DFT results

Within r2SCAN meta-GGA, a neutral vacancy on the Zn sublattice (4-fold site) in Ni3Zn2O8 (P6_3mc, no. 186) (calculated in a cell of 26 atoms) is found to have a net spin magnetisation per cell of 2 μB and a highest spin magnetic moment among all atomic sites of 0.425 μB.
A substitutional In impurity at the Sn site in cotunnite-type tin dichloride (Pnma, no. 62) (1 out of 8) was studied in vdW-DF-cx, where its net spin magnetisation per cell equals 1 μB and its highest spin magnetic moment among all atomic sites equals 0.478 μB.
A neutral B-on-P antisite in B2NP (R3m) (52-atom cell) was studied in r2SCAN meta-GGA (remark: doubtful), where its net spin magnetisation per cell equals 0.221 μB and its highest spin magnetic moment among all atomic sites equals 0.037 μB.
A neutral vacancy on the O sublattice (next to 2 Ti) in barium metatitanate (Pm, no. 6) (calculated in a cell of 30 atoms) was studied in DFT (PBE) (remark: doubtful: the moment doesn't fit the electron count, so bands are partly filled on this k-mesh), where its net spin magnetisation per cell equals 1.316 μB and its highest spin magnetic moment among all atomic sites equals 0.282 μB.
A neutral vacancy on the In sublattice in ordered In0.25Al0.75As (R3m, no. 160) (calculated in a cell of 32 atoms) was studied in DFT (PBE) (remark: doubtful: the moment doesn't fit the electron count, so bands are partly filled on this k-mesh), where its net spin magnetisation per cell equals 0.630 μB and its highest spin magnetic moment among all atomic sites equals 0.209 μB.
Within PBE+D3, a neutral vacancy on the Si sublattice in PbSiC2 (P-4m2, no. 115) (calculated in a cell of 32 atoms) (remark: doubtful: the moment doesn't fit the electron count, so bands are partly filled on this k-mesh) is found to have a net spin magnetisation per cell of 3.45 μB and a highest spin magnetic moment among all atomic sites of 0.322 μB.
V substituting for Si (site 1 of 2) in GeSi2N4 (Cc) (1 in 8) was studied in DFT (PBE), where its net spin magnetisation per cell equals 1 μB.
Within DFT-LDA, Pb substituting for Sc in ScGaAlInO6 (R3) (1 in 4) is found to have a net spin magnetisation per cell of 0.926 μB and a highest spin magnetic moment among all atomic sites of 0.140 μB.
N substituting for O (next to 2 Mg and 4 Zn) in Mg2ZnO3 (I4/mmm) (under +0.75% of biaxial strain in the (001) plane, 16.7% N) was studied in DFT (PBEsol) (remark: doubtful), where its net spin magnetisation per cell equals 0.120 μB and its highest spin magnetic moment among all atomic sites equals 0.032 μB.
Within r2SCAN+D4, Sb substituting for S (site 1 of 5) in Zn6S5Se (Cm) (1 in 10) (remark: doubtful: the moment doesn't fit the electron count, so bands are partly filled on this k-mesh) is found to have a net spin magnetisation per cell of 0.778 μB and a highest spin magnetic moment among all atomic sites of 0.153 μB.
Within PW91, P substituting for O in KSrCO3F (P-6m2) (1 in 18) is found to have a net spin magnetisation per cell of 1 μB and a highest spin magnetic moment among all atomic sites of 0.714 μB.
A substitutional Pb impurity at the Ga site in ScIn2GaO6 (R3, no. 146) (1 out of 4) was studied in DFT (PBEsol) (remark: doubtful), where its net spin magnetisation per cell equals 0.482 μB and its highest spin magnetic moment among all atomic sites equals 0.114 μB.